DFT results

HfMoN2 (space group P-6m2), (11-20) surface, 3.6 Å film
functional: DFT (PBE)
surface energy: 1.41 J/m2

(110) HfMoN2O2 surface (space group C2/m), 11.2 Å thick film
functional: DFT (PBEsol)
remark: doubtful: the cells may differ in a second way, such as a distortion that only some of them made, so their differences needn't come from the stated change
surface energy: 0.59 J/m2

(010) HfTiCSi surface (space group Pmc2_1), 9.6 Å thick film
functional: DFT (r2SCAN)
remark: doubtful: it includes the strain energy of another functional's geometry
surface energy: 2.13 J/m2

(110) NiCu surface (space group Pm-3m), 8.0 Å thick film
functional: DFT (PBE)
surface energy: 1.68 J/m2

Na6ZnGe2 (space group C2/m), (010) surface, 7.8 Å film
functional: DFT (PBEsol)
surface energy: 0.47 J/m2

(110) fluorite-type Al2Cu surface, 12.3 Å thick film
functional: DFT (r2SCAN)
surface energy: 1.46 J/m2

(110) Mg4ZnO5 surface (space group I4/m), 14.2 Å thick film
functional: SevenNet-l3i5 (machine-learned potential)
surface energy: 1.46 J/m2

Co2NiAl (space group I4/mmm), (100) surface, 5.3 Å film
functional: EAM (force field)
surface energy: 1.68 J/m2